Simulation summary

Within MACE-MPA-0 (machine-learned potential), BaBiCuTe3 (Cmcm) is found to have a formation energy of -0.71 eV/atom.
Within r2SCAN, FeCo2Al3 (I4/mmm) is found to have a formation energy of -0.42 eV/atom.
WRu8 (I4/mmm) was studied in r2SCAN, where its formation energy equals 0.10 eV/atom.
Cu6TiWSe8 (F-43m) was studied in PET-OMAD-S (machine-learned potential), where its formation energy equals -0.38 eV/atom.
Within PBEsol, CaAsO3 (R-3) is found to have a formation energy of -2.02 eV/atom.
Within PBEsol, La2Cu2CSi2 (C2/m) is found to have a formation energy of -0.35 eV/atom.
Within LDA, Mn2Co3GaS8 (R-3m) (remark: not the ground state; doubtful: it includes the strain energy of another functional's geometry) is found to have a formation energy of -0.66 eV/atom.
anatase-type SnO2 (I4_1/amd) was studied in RPA@r2SCAN, where its formation energy equals -1.84 eV/atom. In experiments on SnO2 (tetragonal, P42/mnm), the formation enthalpy is -580.7 kJ/mol, or -2.006 eV/atom (298 K).
Within LAK, Sc2CS (R-3m) (remark: doubtful: it includes the strain energy of another functional's geometry) is found to have a formation energy of -1.51 eV/atom.
ordered Cd0.4Hg0.2Zn0.4Te (I-4m2) was studied in PBEsol, where its formation energy equals -0.33 eV/atom.
MnCuSi (Cm) was studied in r2SCAN, where its formation energy equals -0.13 eV/atom.
Within BEEF-vdW, Ba2MnS4 (Fmmm) (remark: not the ground state; doubtful: it includes the strain energy of another functional's geometry) is found to have a formation energy of -1.50 eV/atom.